DFT results

trigonal CoGaS3(0001) surface (No. 150), nonmagnetic calculation
functional: r2SCAN+rVV10
ionization potential: 4.01 eV

tetragonal Pd5HgP (No. 123)
functional: DFT-r2SCAN
bulk modulus: 164 GPa

CuInHfSe3 (Cmcm)
functional: DFT-r2SCAN
bulk modulus: 39 GPa

orthorhombic Pt3GaSi5 (No. 44)
functional: DFT-r2SCAN
shear modulus: 36 GPa
Young's modulus: 101 GPa